DFT results

CuZn₆Ga₂ [No. 71] was studied in r²SCAN, where its D(E_F) equals 0.30 per eV per atom. Ba₃Rh₂In₄ [No. 12] was studied in r²SCAN, where its D(E_F) equals 0.66 per eV per atom. GdRu₂SiC [No. 63] was studied in r²SCAN, where its D(E_F) equals 0.44 per eV per atom. ordered Hf₀.₂Zr₀.₈ [No. 74] was studied in r²SCAN, where its D(E_F) equals 1.05 per eV per atom. Within r²SCAN, Ba₂Au₄In₃Sb [No. 115] is found to have a D(E_F) of 0.63 per eV per atom. Within r²SCAN, ordered MoAs₀.₅P₁.₅ [No. 8] is found to have a D(E_F) of 0.17 per eV per atom. Within r²SCAN, Mn₁₆GeC₄ [No. 12] is found to have a D(E_F) of 0.40 per eV per atom. Within r²SCAN, La₂Au₅Ge₃ [No. 72] is found to have a D(E_F) of 0.40 per eV per atom. Within r²SCAN, BaRh₆Ga₁₂ [No. 166] is found to have a D(E_F) of 0.26 per eV per atom. YRu₂As₂ [No. 139] was studied in r²SCAN, where its D(E_F) equals 0.41 per eV per atom. ScZn₅ [No. 191] was studied in r²SCAN, where its D(E_F) equals 0.34 per eV per atom. Within r²SCAN+rVV10, Y₄Bi₂AsP [No. 10] is found to have a D(E_F) of 0.14 per eV per atom.